Simulation summary

compound & symmetry & system & theory & remark & result \\
\hline
wakefieldite (yttrium orthovanadate) & - & temperature: 600 & HSE06 & - & BTE-calculated κ_latt in the direction of easiest heat flow at 600 K (DFT-HSE06) 5.73 W/m-K; direction-averaged LTC in the isotopically pure limit at 600 K (phonon BTE at the HSE06 level) 4.52 W/m-K; relative contribution of four-phonon processes to the scattering of heat-carrying modes at 600 K, from the Boltzmann transport equation with HSE06 14.0 %; phonon mean free path at 50% cumulative lattice thermal conductivity at 600 K (BTE, HSE06) 9.2 nm; κ_ph(600 K) along a from HSE06 Boltzmann transport calculations 3.91 W/m-K; bb component of the lattice thermal conductivity tensor at 600 K (BTE with HSE06 force constants) 3.91 W/m-K \\
Y3CuO6 & P-1 & temperature: 600 & HSE06 & - & BTE-calculated κ_latt in the direction of easiest heat flow at 600 K (DFT-HSE06) 3.89 W/m-K; direction-averaged LTC in the isotopically pure limit at 600 K (phonon BTE at the HSE06 level) 3.47 W/m-K; relative contribution of four-phonon processes to the scattering of heat-carrying modes at 600 K, from the Boltzmann transport equation with HSE06 14.4 %; phonon mean free path at 50% cumulative lattice thermal conductivity at 600 K (BTE, HSE06) 16.9 nm; κ_ph(600 K) along a from HSE06 Boltzmann transport calculations 3.57 W/m-K; bb component of the lattice thermal conductivity tensor at 600 K (BTE with HSE06 force constants) 3.77 W/m-K \\
V2SiO5 & Fddd & temperature: 600 & HSE06 & without scattering by spins & BTE-calculated κ_latt in the direction of easiest heat flow at 600 K (DFT-HSE06) 9.67 W/m-K; direction-averaged LTC in the isotopically pure limit at 600 K (phonon BTE at the HSE06 level) 7.66 W/m-K; κ_ph(600 K) along a from HSE06 Boltzmann transport calculations 9.67 W/m-K; bb component of the lattice thermal conductivity tensor at 600 K (BTE with HSE06 force constants) 9.09 W/m-K; κ_L along c at 600 K (HSE06, phonon BTE) 4.19 W/m-K \\
MgCr2O4 & Fd-3m & temperature: 600 & HSE06 & without scattering by spins & BTE-calculated κ_latt in the direction of easiest heat flow at 600 K (DFT-HSE06) 24.56 W/m-K; direction-averaged LTC in the isotopically pure limit at 600 K (phonon BTE at the HSE06 level) 24.89 W/m-K; κ_ph(600 K) along a from HSE06 Boltzmann transport calculations 24.56 W/m-K; bb component of the lattice thermal conductivity tensor at 600 K (BTE with HSE06 force constants) 24.56 W/m-K; κ_L along c at 600 K (HSE06, phonon BTE) 24.56 W/m-K \\